| Formula | Space group | Theory | Result |
|---|---|---|---|
| C30H26N4S4 | P-1 | r2SCAN+rVV10 | average Bader charge of C 0.10 e; average Bader charge of H 0.07 e; average Bader charge of N -1.30 e; average Bader charge of S 0.06 e |
| CsIn2AcI6 | R3 | r2SCAN+rVV10 | average Bader charge of Cs 0.84 e; average Bader charge of In 0.64 e; average Bader charge of Ac 2.04 e; average Bader charge of I -0.70 e |
| Hf3Pd2CuAl3 | P-62m | DFT-r2SCAN | average Bader charge of Hf 1.60 e; average Bader charge of Pd -2.45 e; average Bader charge of Cu -2.72 e; average Bader charge of Al 0.94 e |
| RhPSe | P2_13 | DFT-r2SCAN | average Bader charge of Rh 0.15 e; average Bader charge of P 0.10 e; average Bader charge of Se -0.25 e |
| Rb2SrCl4 | Pbam | r2SCAN+rVV10 | average Bader charge of Rb 0.86 e; average Bader charge of Sr 1.63 e; average Bader charge of Cl -0.84 e |
| SrAsSe2F | P4/nmm | r2SCAN+rVV10 | average Bader charge of Sr 1.60 e; average Bader charge of As 0.63 e; average Bader charge of Se -0.69 e; average Bader charge of F -0.85 e |
| CuAsTeO6 | P-31c | r2SCAN+U | average Bader charge of Cu 0.87 e; average Bader charge of As 2.81 e; average Bader charge of Te 3.35 e; average Bader charge of O -1.17 e |
| SrIr2In3 | Cmcm | DFT-r2SCAN | average Bader charge of Sr 1.36 e; average Bader charge of Ir -1.19 e; average Bader charge of In 0.34 e |
| PaS2Cl | Cmcm | r2SCAN+rVV10 | average Bader charge of Pa 2.39 e; average Bader charge of S -0.89 e; average Bader charge of Cl -0.61 e |
| PdPtGa2 | P21 | DFT-r2SCAN | average Bader charge of Pd -0.47 e; average Bader charge of Pt -0.91 e; average Bader charge of Ga 0.69 e |
| K2Bi8Se13 | C2/m | r2SCAN+rVV10 | average Bader charge of K 0.82 e; average Bader charge of Bi 1.14 e; average Bader charge of Se -0.83 e |
| ScGa(BO3)2 | R-3 | DFT-r2SCAN | average Bader charge of Sc 2.19 e; average Bader charge of Ga 2.07 e; average Bader charge of B 2.42 e; average Bader charge of O -1.52 e |
| FeV3Sb2(PO4)6 | P1 | r2SCAN+U | average Bader charge of Fe 2.03 e; average Bader charge of V 2.09 e; average Bader charge of Sb 2.10 e; average Bader charge of P 3.89 e; average Bader charge of O -1.50 e |
| Mg2Te3 | C2/c | r2SCAN+rVV10 | average Bader charge of Mg 1.62 e; average Bader charge of Te -1.08 e |
| Y2Mg3Ag2 | C2/m | DFT-r2SCAN | average Bader charge of Y 1.46 e; average Bader charge of Mg 1.00 e; average Bader charge of Ag -2.89 e |
| Zr5Cr | C2/m | DFT-r2SCAN | average Bader charge of Zr 0.21 e; average Bader charge of Cr -1.06 e |
| C3H6Cl4N3O2P3 | Cmc2_1 | r2SCAN+rVV10 | average Bader charge of C 0.27 e; average Bader charge of H 0.06 e; average Bader charge of P 3.48 e; average Bader charge of O -1.37 e; average Bader charge of N -2.14 e; average Bader charge of Cl -0.62 e |
| Ca4ZnIn2 | R-3m | DFT-r2SCAN | average Bader charge of Ca 1.30 e; average Bader charge of Zn -0.96 e; average Bader charge of In -2.11 e |
| RhIr2Pt | Pmm2 | DFT-r2SCAN | average Bader charge of Rh 0.14 e; average Bader charge of Ir 0.02 e; average Bader charge of Pt -0.19 e |
| La2YIn9 | P4/mmm | DFT-r2SCAN | average Bader charge of La 1.22 e; average Bader charge of Y 1.46 e; average Bader charge of In -0.43 e |
| Cu2AsTeSe2 | Cmc21 | DFT-r2SCAN | average Bader charge of Cu 0.40 e; average Bader charge of As 0.33 e; average Bader charge of Te -0.14 e; average Bader charge of Se -0.50 e |
| BaY2Si2S8 | Cc | DFT-r2SCAN | average Bader charge of Ba 1.54 e; average Bader charge of Y 2.08 e; average Bader charge of Si 2.70 e; average Bader charge of S -1.39 e |
| Mg3Ir2CuIn3 | P-62m | DFT-r2SCAN | average Bader charge of Mg 1.60 e; average Bader charge of Ir -2.00 e; average Bader charge of Cu -0.71 e; average Bader charge of In -0.03 e |
| Zn4ZrTiO8 | C2/m | DFT-r2SCAN | average Bader charge of Zn 1.35 e; average Bader charge of Zr 2.65 e; average Bader charge of Ti 2.34 e; average Bader charge of O -1.30 e |
| AgPdSnS4 | Imma | DFT-r2SCAN | average Bader charge of Ag 0.45 e; average Bader charge of Pd 0.56 e; average Bader charge of Sn 1.66 e; average Bader charge of S -0.67 e |
| Sr3Ta4O12 | Im-3 | DFT-r2SCAN | average Bader charge of Sr 1.63 e; average Bader charge of Ta 2.83 e; average Bader charge of O -1.35 e |
| Bi2MnGeS6 | R3 | DFT-r2SCAN | average Bader charge of Bi 1.42 e; average Bader charge of Mn 1.29 e; average Bader charge of Ge 1.36 e; average Bader charge of S -0.91 e |
| Na3NpHf2N6 | C2/m | DFT-r2SCAN | average Bader charge of Na 0.85 e; average Bader charge of Np 2.38 e; average Bader charge of Hf 2.39 e; average Bader charge of N -1.62 e |
| KBeScF6 | P2_1/m | DFT-r2SCAN | average Bader charge of K 0.91 e; average Bader charge of Be 1.78 e; average Bader charge of Sc 2.29 e; average Bader charge of F -0.83 e |
| Ba3Al2HfO8 | P-3m1 | DFT-r2SCAN | average Bader charge of Ba 1.57 e; average Bader charge of Al 2.54 e; average Bader charge of Hf 2.71 e; average Bader charge of O -1.56 e |
| Ag2MgGaS4 | I-4 | DFT-r2SCAN | average Bader charge of Ag 0.49 e; average Bader charge of Mg 1.67 e; average Bader charge of Ga 1.32 e; average Bader charge of S -0.99 e |
| MnPtTiO6 | P-31c | r2SCAN+U | average Bader charge of Mn 2.06 e; average Bader charge of Pt 1.64 e; average Bader charge of Ti 2.36 e; average Bader charge of O -1.01 e |